Relaxed structures from a DFT study of these cases:
- a 2-atom Nb cluster on bare cubic TaN(100), distorted
- a single Nb adatom on bare cubic TaN(100), distorted
- a 3-atom Nb cluster on bare cubic TaN(100), distorted
- a 4-atom Nb cluster on bare cubic TaN(100), distorted
- a 5-atom Nb cluster on bare cubic TaN(100), distorted
- a 6-atom Nb cluster on bare cubic TaN(100), distorted

They can include metastable forms and reference structures, such as a clean host or a free molecule. Learned potentials proposed many of the starting structures, and made any amorphous part.

A slab (N48Nb6Ta48), relaxed in PBEsol with the first 32 atoms held:
102
Lattice="12.4087 0 0 0 12.4087 0 0 0 23.4" pbc="T T F"
N 0 0 2
N 3.102 0 2
N 6.204 0 2
N 9.307 0 2
Ta 1.551 1.551 2
Ta 4.653 1.551 2
Ta 7.755 1.551 2
Ta 10.858 1.551 2
N 0 3.102 2
N 3.102 3.102 2
N 6.204 3.102 2
N 9.307 3.102 2
Ta 1.551 4.653 2
Ta 4.653 4.653 2
Ta 7.755 4.653 2
Ta 10.858 4.653 2
N 0 6.204 2
N 3.102 6.204 2
N 6.204 6.204 2
N 9.307 6.204 2
Ta 1.551 7.755 2
Ta 4.653 7.755 2
Ta 7.755 7.755 2
Ta 10.858 7.755 2
N 0 9.306 2
N 3.102 9.306 2
N 6.204 9.306 2
N 9.307 9.306 2
Ta 1.551 10.858 2
Ta 4.653 10.858 2
Ta 7.755 10.858 2
Ta 10.858 10.858 2
N 10.713 10.814 4.046
N 7.9 10.9 4.046
Ta 9.293 0.189 4.115
N 1.342 1.489 4.108
N 4.747 1.621 4.09
N 11.022 1.559 4.129
Ta 3.014 2.985 4.149
Ta 9.284 2.959 4.139
N 4.475 4.573 4.11
N 10.708 4.64 4.083
N 1.73 4.733 4.11
N 7.905 4.666 4.083
Ta 3.19 6.321 4.149
Ta 9.329 6.347 4.139
N 1.458 7.686 4.09
N 7.591 7.748 4.129
N 4.862 7.817 4.108
Ta 9.32 9.117 4.115
Ta 6.183 9.511 4.114
Ta 0.021 12.204 4.114
Ta 3.082 0.104 4.158
N 7.623 1.578 4.208
Ta 0.031 3.199 4.194
Ta 6.222 3.22 4.171
Ta 6.173 6.107 4.194
Ta 12.391 6.086 4.171
N 10.99 7.728 4.208
Ta 3.122 9.202 4.158
N 1.699 10.822 4.184
N 4.506 10.892 4.184
Ta 0.021 9.368 4.255
Ta 6.183 12.347 4.255
N 12.401 0.045 6.237
Ta 1.568 1.624 6.219
Ta 4.559 1.562 6.234
Ta 1.508 4.62 6.191
Ta 7.72 4.606 6.168
Ta 4.696 4.687 6.191
Ta 10.893 4.7 6.168
Ta 1.645 7.744 6.234
Ta 4.636 7.682 6.219
N 6.212 9.261 6.237
Ta 7.824 10.792 6.181
Ta 10.79 10.923 6.181
N 9.253 0.13 6.279
Ta 10.827 1.776 6.286
Ta 7.786 7.53 6.286
N 9.36 9.177 6.279
N 9.23 3.114 6.39
N 9.383 6.192 6.39
N 3.217 9.361 6.387
N 2.987 12.354 6.387
Ta 7.378 1.254 6.548
N 6.194 3.086 6.452
N 3.098 3.158 6.485
N 3.107 6.149 6.485
N 0.01 6.22 6.452
Ta 11.235 8.052 6.548
Ta 1.4 10.614 6.489
Ta 4.804 11.1 6.489
N 0.007 3.154 6.56
N 6.197 6.153 6.56
N 5.592 0.489 7.567
N 0.612 8.817 7.567
Nb 12.216 0.017 8.264
Nb 6.397 9.289 8.264
Nb 9.079 9.534 8.325
Nb 9.534 12.181 8.325
Nb 11.793 9.985 8.627
Nb 6.82 11.73 8.627

A slab (N48Nb6Ta48, net moment 0.1 μB), relaxed in r2SCAN+rVV10 with the first 32 atoms held:
102
Lattice="12.4087 0 0 0 12.4087 0 0 0 23.4" pbc="T T F"
N 0 0 2
N 3.102 0 2
N 6.204 0 2
N 9.307 0 2
Ta 1.551 1.551 2
Ta 4.653 1.551 2
Ta 7.755 1.551 2
Ta 10.858 1.551 2
N 0 3.102 2
N 3.102 3.102 2
N 6.204 3.102 2
N 9.307 3.102 2
Ta 1.551 4.653 2
Ta 4.653 4.653 2
Ta 7.755 4.653 2
Ta 10.858 4.653 2
N 0 6.204 2
N 3.102 6.204 2
N 6.204 6.204 2
N 9.307 6.204 2
Ta 1.551 7.755 2
Ta 4.653 7.755 2
Ta 7.755 7.755 2
Ta 10.858 7.755 2
N 0 9.306 2
N 3.102 9.306 2
N 6.204 9.306 2
N 9.307 9.306 2
Ta 1.551 10.858 2
Ta 4.653 10.858 2
Ta 7.755 10.858 2
Ta 10.858 10.858 2
Ta 0.18 0.021 4.113
Ta 2.926 0.025 4.12
N 4.64 1.391 4.146
N 10.866 1.38 4.131
N 7.775 1.756 4.108
Ta 3.233 3.108 4.145
N 7.775 4.46 4.136
N 4.649 4.824 4.135
N 10.854 4.833 4.118
Ta 0.177 6.183 4.112
Ta 2.927 6.18 4.12
N 4.66 7.579 4.147
N 10.852 7.584 4.148
N 1.554 7.909 4.102
N 7.749 7.92 4.121
Ta 3.284 9.307 4.09
Ta 12.233 9.307 4.089
N 1.554 10.702 4.098
N 7.751 10.707 4.142
N 4.66 11.04 4.143
N 10.851 11.034 4.144
Ta 6.349 0.028 4.181
Ta 9.155 0.021 4.176
N 1.551 1.725 4.213
Ta 12.279 3.109 4.161
N 1.552 4.489 4.243
Ta 6.355 6.185 4.181
Ta 9.148 6.194 4.176
Ta 6.059 9.311 4.243
Ta 9.449 9.31 4.248
Ta 6.07 3.106 4.258
Ta 9.473 3.105 4.266
Ta 7.731 1.573 6.221
Ta 7.731 4.616 6.237
Ta 7.752 7.792 6.226
N 0.001 9.303 6.219
N 3.098 9.302 6.217
Ta 7.752 10.809 6.239
Ta 10.802 1.64 6.277
Ta 4.755 1.651 6.286
Ta 4.755 4.547 6.284
Ta 10.809 4.555 6.276
N 3.151 6.199 6.258
N 12.355 6.216 6.253
Ta 4.794 7.819 6.333
Ta 10.71 7.822 6.331
Ta 4.79 10.787 6.335
Ta 10.713 10.783 6.333
N 3.155 12.405 6.26
N 12.353 12.389 6.256
N 3.116 3.097 6.419
Ta 1.55 7.742 6.354
Ta 1.551 10.863 6.351
N 9.29 0.002 6.495
Ta 1.538 1.588 6.509
N 12.4 3.091 6.469
Ta 1.533 4.594 6.512
N 6.218 6.204 6.522
N 9.29 6.193 6.492
N 6.217 12.4 6.52
N 9.261 3.1 6.666
N 6.288 9.303 6.691
N 9.211 9.302 6.69
N 6.268 3.098 6.756
Nb 0.227 6.377 8.309
Nb 2.872 6.376 8.308
Nb 0.243 9.304 8.296
Nb 2.866 9.299 8.292
Nb 0.228 12.225 8.311
Nb 2.868 12.223 8.31

A slab (N48Nb6Ta48), relaxed in RPBE with the first 32 atoms held:
102
Lattice="12.4087 0 0 0 12.4087 0 0 0 23.4" pbc="T T F"
N 0 0 2
N 3.102 0 2
N 6.204 0 2
N 9.307 0 2
Ta 1.551 1.551 2
Ta 4.653 1.551 2
Ta 7.755 1.551 2
Ta 10.858 1.551 2
N 0 3.102 2
N 3.102 3.102 2
N 6.204 3.102 2
N 9.307 3.102 2
Ta 1.551 4.653 2
Ta 4.653 4.653 2
Ta 7.755 4.653 2
Ta 10.858 4.653 2
N 0 6.204 2
N 3.102 6.204 2
N 6.204 6.204 2
N 9.307 6.204 2
Ta 1.551 7.755 2
Ta 4.653 7.755 2
Ta 7.755 7.755 2
Ta 10.858 7.755 2
N 0 9.306 2
N 3.102 9.306 2
N 6.204 9.306 2
N 9.307 9.306 2
Ta 1.551 10.858 2
Ta 4.653 10.858 2
Ta 7.755 10.858 2
Ta 10.858 10.858 2
Ta 0.149 0.017 4.149
Ta 0.149 6.187 4.149
N 1.554 7.901 4.142
Ta 3.262 9.306 4.135
Ta 12.253 9.306 4.137
N 1.554 10.712 4.142
Ta 2.955 0.02 4.157
Ta 6.332 0.022 4.22
Ta 9.178 0.017 4.218
N 4.647 1.401 4.186
N 10.862 1.396 4.18
N 7.767 1.725 4.167
Ta 3.212 3.102 4.196
Ta 12.299 3.102 4.206
N 7.767 4.479 4.166
N 4.647 4.803 4.186
N 10.862 4.808 4.18
Ta 2.955 6.184 4.157
Ta 6.332 6.182 4.22
Ta 9.178 6.187 4.218
N 4.657 7.592 4.197
N 10.855 7.596 4.197
N 7.753 7.897 4.163
N 7.753 10.715 4.163
N 4.657 11.021 4.197
N 10.855 11.017 4.197
N 1.551 1.699 4.276
Ta 6.088 3.102 4.29
Ta 9.439 3.102 4.307
N 1.551 4.505 4.276
Ta 6.073 9.306 4.273
Ta 9.435 9.306 4.276
N 3.146 0.003 6.346
Ta 7.741 1.601 6.327
Ta 7.741 4.603 6.327
N 3.146 6.201 6.346
N 12.363 6.209 6.341
Ta 7.755 7.793 6.309
N 3.11 9.306 6.304
N 12.403 9.306 6.307
Ta 7.755 10.82 6.309
N 12.363 12.403 6.341
Ta 4.751 1.646 6.374
Ta 10.784 1.639 6.373
Ta 4.751 4.558 6.374
Ta 10.784 4.564 6.373
Ta 1.55 7.748 6.412
Ta 4.79 7.813 6.427
Ta 10.722 7.817 6.429
Ta 4.79 10.8 6.428
Ta 10.722 10.796 6.429
Ta 1.55 10.865 6.412
N 6.228 0.006 6.617
N 9.282 0.01 6.602
Ta 1.543 1.616 6.593
N 3.126 3.102 6.559
N 12.384 3.102 6.585
Ta 1.543 4.588 6.593
N 6.228 6.198 6.617
N 9.282 6.194 6.602
N 6.287 9.306 6.794
N 9.22 9.306 6.797
N 6.247 3.102 6.916
N 9.271 3.102 6.853
Nb 0.214 6.391 8.418
Nb 2.872 6.401 8.422
Nb 0.227 9.306 8.399
Nb 2.89 9.307 8.396
Nb 0.215 12.221 8.418
Nb 2.873 12.212 8.422

A slab (N48Nb6Ta48, net moment 0.7 μB), relaxed in r2SCAN+rVV10 with the first 32 atoms held:
102
Lattice="12.4087 0 0 0 12.4087 0 0 0 23.4" pbc="T T F"
N 0 0 2
N 3.102 0 2
N 6.204 0 2
N 9.307 0 2
Ta 1.551 1.551 2
Ta 4.653 1.551 2
Ta 7.755 1.551 2
Ta 10.858 1.551 2
N 0 3.102 2
N 3.102 3.102 2
N 6.204 3.102 2
N 9.307 3.102 2
Ta 1.551 4.653 2
Ta 4.653 4.653 2
Ta 7.755 4.653 2
Ta 10.858 4.653 2
N 0 6.204 2
N 3.102 6.204 2
N 6.204 6.204 2
N 9.307 6.204 2
Ta 1.551 7.755 2
Ta 4.653 7.755 2
Ta 7.755 7.755 2
Ta 10.858 7.755 2
N 0 9.306 2
N 3.102 9.306 2
N 6.204 9.306 2
N 9.307 9.306 2
Ta 1.551 10.858 2
Ta 4.653 10.858 2
Ta 7.755 10.858 2
Ta 10.858 10.858 2
Ta 2.957 0.009 4.115
Ta 6.365 0.015 4.11
N 10.863 1.389 4.143
N 1.548 1.735 4.125
N 7.763 1.738 4.135
Ta 3.282 3.12 4.12
Ta 6.036 3.135 4.11
N 1.554 4.486 4.14
N 7.784 4.487 4.114
N 10.825 4.853 4.104
Ta 2.947 6.198 4.149
N 4.636 7.565 4.11
N 10.832 7.584 4.111
N 7.766 7.941 4.089
Ta 6.03 9.281 4.122
Ta 9.474 9.325 4.149
N 1.559 10.699 4.139
N 7.755 10.688 4.097
N 4.67 11.018 4.128
N 10.862 11.048 4.106
Ta 0.151 0.011 4.243
N 4.666 1.423 4.165
Ta 9.475 3.117 4.162
Ta 12.268 3.129 4.191
N 4.638 4.827 4.217
Ta 0.124 6.213 4.241
Ta 6.329 6.192 4.228
Ta 9.13 6.217 4.225
N 1.564 7.938 4.161
Ta 3.273 9.31 4.181
Ta 12.262 9.313 4.164
Ta 9.153 0.009 4.26
N 3.133 0.025 6.228
Ta 10.875 1.496 6.232
N 3.058 3.118 6.24
N 6.25 3.06 6.236
Ta 10.907 4.69 6.217
Ta 7.75 7.709 6.189
Ta 10.897 7.69 6.214
Ta 10.854 10.88 6.206
N 6.197 0.042 6.252
Ta 1.394 1.497 6.317
Ta 7.905 1.498 6.333
Ta 1.435 4.772 6.299
Ta 7.698 4.752 6.303
Ta 1.389 7.652 6.281
Ta 4.682 7.823 6.306
N 2.982 9.328 6.336
N 6.346 9.317 6.3
Ta 7.833 10.95 6.312
N 9.331 3.124 6.427
N 3.09 6.248 6.399
N 9.319 9.289 6.445
Ta 4.762 10.769 6.432
Ta 1.415 10.937 6.351
Ta 4.662 1.573 6.514
N 12.391 3.104 6.518
Ta 4.726 4.716 6.494
N 12.379 9.31 6.499
N 9.303 6.199 6.571
N 6.179 6.311 6.59
N 9.395 12.4 6.649
N 12.307 12.399 6.66
N 12.332 6.198 6.815
Nb 6.2 3.105 8.348
Nb 3.432 9.673 8.316
Nb 3.071 12.338 8.306
Nb 6.121 0.006 8.381
Nb 3.159 3.102 8.35
Nb 4.635 1.596 9.641

A slab (N48Nb6Ta48), relaxed in RPBE with the first 32 atoms held:
102
Lattice="12.4087 0 0 0 12.4087 0 0 0 23.4" pbc="T T F"
N 0 0 2
N 3.102 0 2
N 6.204 0 2
N 9.307 0 2
Ta 1.551 1.551 2
Ta 4.653 1.551 2
Ta 7.755 1.551 2
Ta 10.858 1.551 2
N 0 3.102 2
N 3.102 3.102 2
N 6.204 3.102 2
N 9.307 3.102 2
Ta 1.551 4.653 2
Ta 4.653 4.653 2
Ta 7.755 4.653 2
Ta 10.858 4.653 2
N 0 6.204 2
N 3.102 6.204 2
N 6.204 6.204 2
N 9.307 6.204 2
Ta 1.551 7.755 2
Ta 4.653 7.755 2
Ta 7.755 7.755 2
Ta 10.858 7.755 2
N 0 9.306 2
N 3.102 9.306 2
N 6.204 9.306 2
N 9.307 9.306 2
Ta 1.551 10.858 2
Ta 4.653 10.858 2
Ta 7.755 10.858 2
Ta 10.858 10.858 2
N 7.763 7.91 4.136
N 10.856 11.027 4.149
Ta 2.977 0.003 4.165
Ta 6.348 0.009 4.156
N 4.663 1.42 4.225
N 10.855 1.405 4.165
N 1.553 1.713 4.174
N 7.758 1.716 4.197
Ta 3.257 3.106 4.152
Ta 6.059 3.111 4.151
Ta 9.435 3.12 4.214
Ta 12.287 3.123 4.228
N 1.562 4.498 4.186
N 7.761 4.502 4.176
N 4.652 4.796 4.243
N 10.849 4.822 4.158
Ta 2.985 6.198 4.228
N 4.654 7.587 4.152
N 10.852 7.603 4.161
N 1.561 7.917 4.184
Ta 3.257 9.309 4.206
Ta 6.059 9.287 4.159
Ta 9.448 9.313 4.191
Ta 12.284 9.314 4.2
N 1.566 10.708 4.194
N 7.754 10.699 4.154
N 4.67 11.005 4.176
Ta 0.135 0.003 4.273
Ta 9.165 0.007 4.296
Ta 0.119 6.204 4.27
Ta 6.318 6.186 4.272
Ta 9.177 6.204 4.271
N 3.126 0.009 6.314
N 6.202 0.029 6.342
Ta 10.866 1.503 6.306
N 3.071 3.11 6.324
N 6.237 3.09 6.331
Ta 10.884 4.7 6.315
Ta 7.781 7.696 6.28
Ta 10.877 7.682 6.306
Ta 10.843 10.879 6.29
Ta 1.401 1.509 6.404
Ta 7.89 1.502 6.445
Ta 7.775 4.741 6.391
Ta 1.456 4.752 6.388
Ta 1.42 7.653 6.361
Ta 4.676 7.763 6.386
N 3.012 9.314 6.401
N 6.329 9.284 6.386
Ta 1.417 10.906 6.445
Ta 7.835 10.925 6.395
Ta 4.762 10.751 6.527
Ta 4.663 1.567 6.616
N 9.337 3.123 6.562
N 12.376 3.112 6.61
Ta 4.686 4.738 6.554
N 3.082 6.24 6.574
N 9.32 9.284 6.571
N 12.364 9.294 6.585
N 6.219 6.268 6.703
N 12.316 12.398 6.743
N 9.317 6.204 6.772
N 9.383 12.397 6.759
N 12.359 6.199 6.932
Nb 3.378 9.646 8.429
Nb 3.07 12.325 8.418
Nb 6.139 0.011 8.5
Nb 3.149 3.085 8.47
Nb 6.197 3.083 8.475
Nb 4.632 1.579 9.813
